At the Boltzmann equation in PET-MAD, on a structure that the potential relaxed and DFT didn't level, Sr2CSO6 (#6) (temperature: 300) shows an isotropic average of the lattice thermal conductivity κl at room temperature from MLP-based BTE calculations of 1.65 W/(m·K), a κL along the highest-κL direction (BTE, MLIP, 300 K) of 2.08 W/(m·K), a lowest directional lattice thermal conductivity at room temperature from the Boltzmann transport equation with a machine-learning interatomic potential of 1.22 W/(m·K), a κph anisotropy ratio (max/min, 300 K, MLFF + BTE) of 1.71, an isotopically pure mean κL at room temperature (MLIP, BTE) of 1.67 W/(m·K) and a mean relative phonon linewidth at room temperature (BTE, machine-learning potential) of 5.1 %. According to Boltzmann equation in PET-MAD, on a structure that the potential relaxed and DFT didn't, Cu2AlRhO4 (R-3m) (temperature: 300) has an isotropic average of the lattice thermal conductivity κl at room temperature from MLP-based BTE calculations of 38.73 W/(m·K), a κL along the highest-κL direction (BTE, MLIP, 300 K) of 41.20 W/(m·K), a lowest directional lattice thermal conductivity at room temperature from the Boltzmann transport equation with a machine-learning interatomic potential of 33.78 W/(m·K), a κph anisotropy ratio (max/min, 300 K, MLFF + BTE) of 1.22, an isotopically pure mean κL at room temperature (MLIP, BTE) of 39.44 W/(m·K) and a mean relative phonon linewidth at room temperature (BTE, machine-learning potential) of 2.2 %. According to Boltzmann equation in PET-MAD, on a structure that the potential relaxed and DFT didn't, alpha-magnesium orthogermanate (temperature: 300) has an isotropic average of the lattice thermal conductivity κl at room temperature from MLP-based BTE calculations of 7.40 W/(m·K), a κL along the highest-κL direction (BTE, MLIP, 300 K) of 9.01 W/(m·K), a lowest directional lattice thermal conductivity at room temperature from the Boltzmann transport equation with a machine-learning interatomic potential of 4.75 W/(m·K), a κph anisotropy ratio (max/min, 300 K, MLFF + BTE) of 1.90, an isotopically pure mean κL at room temperature (MLIP, BTE) of 7.55 W/(m·K) and a mean relative phonon linewidth at room temperature (BTE, machine-learning potential) of 1.7 %. At the Boltzmann equation in PET-OMAD (on a structure that the potential relaxed and DFT didn't) level, Ti2MgO3 (#166) (temperature: 300) shows an isotropic average of the lattice thermal conductivity κl at room temperature from MLP-based BTE calculations of 24.10 W/(m·K), a κL along the highest-κL direction (BTE, MLIP, 300 K) of 28.80 W/(m·K), a lowest directional lattice thermal conductivity at room temperature from the Boltzmann transport equation with a machine-learning interatomic potential of 14.7 W/(m·K), a κph anisotropy ratio (max/min, 300 K, MLFF + BTE) of 1.96, an isotopically pure mean κL at room temperature (MLIP, BTE) of 26.50 W/(m·K) and a mean relative phonon linewidth at room temperature (BTE, machine-learning potential) of 0.6 %.